When a Zn atom (neighbours O at 1.88, 1.98, 2.00 and 2.08 Å; nearest metal Ga at 2.87 Å) in amorphous InGaZnO4 of low density (4.75 g/cm³) (defect-free, quenched sample 7) is calculated with r²SCAN (remark: not checked against measurements; a learned potential made the glass), the initial-state Zn 1s binding energy relative to the average for zinc in the defect-free film is -0.24 eV.